DFT results

Within r²SCAN, the B-doped a-Ti0.50Si0.50/Si contact (sample 5, dopant on Si site 1 in plane 4, with 4 Si neighbors) is found to have a volume change on adding the dopant of -11.1 Å^3, a residual energy following removal of the dopant impurity of 0.00029 eV and a size of the volume change retained after the dopant is taken out of 0.082 Å^3. Within r²SCAN, the Si0.5Ge0.5/amorphous Ti0.50(Si,Ge)0.50 interface (sample 12) with P in place of Si at site 1 of layer 3 (neighboring atoms: 2 Ge and 2 Si) is found to have a volume change on adding the dopant of -0.289 Å^3, a residual energy following removal of the dopant impurity of 0.00057 eV and a size of the volume change retained after the dopant is taken out of 0.090 Å^3.